DFT results

AlNi2Mg (space group No. 225) | rSCAN | density of states within about 0.2 eV of the Fermi level: 0.578 states/eV per atom | mean Fermi velocity: 5.728 10⁵ m/s
InB4P5 (space group No. 44) | DFT-PBEsol | density of states within about 0.2 eV of the Fermi level: 0.125 states/eV per atom | shear modulus (Hill average): 85.41 GPa | Young's modulus (Hill average): 210.5 GPa | Poisson's ratio (Hill average): 0.232 | Vickers hardness (empirical estimate): 12.90 GPa | longitudinal speed of sound in a polycrystal: 7.991 km/s
YNa2Ba (space group No. 123) | DFT-PBEsol | density of states within about 0.2 eV of the Fermi level: 1.479 states/eV per atom | elastic constant C11: 22.79 GPa | elastic constant C12: 1.70 GPa | elastic constant C13: 11.79 GPa | elastic constant C33: 18.75 GPa | elastic constant C44: 7.43 GPa
AlPtZr (space group No. 194) | MS0 | density of states within about 0.2 eV of the Fermi level: 0.574 states/eV per atom